{"compound": "W3VS8", "space_group": "P-6m2, No. 187", "system": "Bi-for-W substitution (site 2 of 2), with 11.1% bismuth", "method": "LDA", "density of states within about 0.4 eV of the Fermi energy [states/eV per atom]": 0.298, "electron spin polarization in an energy window around EF [%]": -1.38, "M_tot per cell [Bohr magnetons]": 0.249, "largest on-site spin moment [Bohr magnetons]": 0.074}
{"compound": "WC-type NbN", "system": "(11-20) surface plane, film 7.3 angstroms in thickness", "method": "PBE", "work function Φ [eV]": 3.63, "experiment": "NbN (phase not stated): work function 3.92 eV"}
{"compound": "FeB-type TiSi", "space_group": "Pnma, No. 62", "system": "Ge-for-Si substitution, 1 out of 16", "method": "PBE", "remark": "doubtful: it includes the strain energy of another functional's geometry", "energy of substitution [eV]": 0.48}
{"compound": "ZrWC", "space_group": "P3m1, No. 156", "system": "Ti-for-Zr substitution, 1 out of 9", "method": "PBE", "energy of substitution [eV]": -0.17}
{"compound": "Sr3ZrTi2O9", "space_group": "P-3m1", "method": "PBEsol", "remark": "doubtful", "hole effective mass mh* harmonically averaged over directions [m₀]": 1.166}
{"compound": "ordered Bi2S1.5Te1.5", "space_group": "P-1, No. 2", "system": "neutral Bi antisite on the Te site (6-fold site), 30-site supercell", "method": "PBE+D3(BJ)", "average outward relaxation of the first-neighbor shell around the defect [Å]": -0.008, "largest displacement of a host atom [Å]": 0.066}
{"compound": "CaAgP", "space_group": "P-62m, No. 189", "method": "PBEsol", "formation energy per atom [eV per atom]": -0.82}
{"compound": "WMoS2Se2", "space_group": "P3m1, No. 156", "system": "neutral Se antisite on the Mo site, (0001) biaxial strain ε = -1.5%, 24-atom cell, relative to the pure elements", "method": "PET-OMAD-S (machine-learned potential)", "remark": "doubtful: it includes the strain energy of another functional's geometry", "ΔEf [eV]": 5.88}
{"compound": "Sc2TaNbO8", "space_group": "P2, No. 3", "method": "SevenNet-0 (machine-learned potential)", "formation energy per atom [eV per atom]": -3.15}
{"compound": "BiVP2Br2", "space_group": "Pm", "system": "neutral Bi-on-V antisite, 24-atom cell", "method": "LDA", "density of states within about 0.4 eV of the Fermi energy [states/eV per atom]": 0.382}
{"compound": "WP2", "space_group": "Cmc2_1, No. 36", "system": "(010) surface plane, film 22.3 angstroms in thickness", "method": "LDA", "work function Φ [eV]": 5.12}
{"compound": "NbW2", "space_group": "I4/mmm, No. 139", "method": "PBE", "average volume per atom [Å³/atom]": 16.7}
{"compound": "HgS", "space_group": "P6_3mc, No. 186", "method": "PBE", "a-axis lattice constant [Å]": 4.243, "c [Å]": 13.86, "calculated density [g/cm^3]": 7.152, "average distance from each atom to its closest neighbor [Å]": 2.597, "separation of the closest pair of atoms [Å]": 2.596, "experiment": "HgS (phase not stated): density 7.73 g/cm³"}
{"compound": "HfZr7C6N2", "space_group": "C2/m", "method": "r2SCAN+rVV10", "remark": "doubtful: it includes the strain energy of another functional's geometry", "formation energy per atom [eV per atom]": -1.39}
{"compound": "YBiCl6", "space_group": "P4/mmm, No. 123", "method": "PET-MAD-S 1.6 (machine-learned potential)", "ΔE_mix vs. Pm-3m BiCl3 and Pm-3m YCl3 [meV atom⁻¹]": 4.035}
{"compound": "ordered GaP0.5As0.5", "space_group": "P3m1, No. 156", "method": "HSE06@PBE", "computed minimum direct energy gap [eV]": 1.616, "experiment": "GaP0.5As0.5 (alloy, F-43m): smallest direct gap 2.04 eV (polycrystal, 1e+17 carriers per cm³, 300 K, electroreflectance)"}
{"compound": "sinoite (Si2N2O)", "system": "Bi-for-Si substitution, with 25% bismuth", "method": "PBEsol", "computed largest gap near EF [eV]": 2.888, "computed HOMO-LUMO gap [eV]": 0.043}
{"compound": "Li4CaMgSi2", "space_group": "R3m, No. 160", "method": "PBE", "density of states within about 0.4 eV of the Fermi energy [states/eV per atom]": 0.182}
{"compound": "In3GaTe2Se2", "space_group": "P3m1, No. 156", "system": "Al-for-In substitution (next to 1 In and 3 Se), 1 out of 12", "method": "HSE06@PBE", "computed largest gap near EF [eV]": 0.806, "computed HOMO-LUMO gap [eV]": 0.806}
{"compound": "Ba3NBi", "space_group": "P63/mmc", "method": "RPBE", "average volume per atom [Å³/atom]": 37.3}
{"compound": "gamma-ZnCl2", "system": "Sb-for-Zn substitution, 1 out of 8", "method": "PBE+D3", "M_tot per cell [Bohr magnetons]": 1, "largest on-site spin moment [Bohr magnetons]": 0.710}
{"compound": "ordered Sn0.5Ge0.5O2", "space_group": "Cmmm, No. 65", "system": "(010) surface plane, film 6.6 angstroms in thickness", "method": "BLYP", "remark": "doubtful: it includes the strain energy of another functional's geometry", "γ_surf [J m-2]": 0.50}
{"compound": "ZrMoN2", "space_group": "P-6m2, No. 187", "system": "(11-20) surface plane, film 7.4 angstroms in thickness", "method": "r2SCAN", "γ_surf [J m-2]": 1.82}
{"compound": "Zr5Al2C3", "space_group": "C2/m, No. 12", "system": "Ti-for-Zr substitution (site 3 of 3), 1 out of 15", "method": "PBE", "density of states within about 0.4 eV of the Fermi energy [states/eV per atom]": 0.345}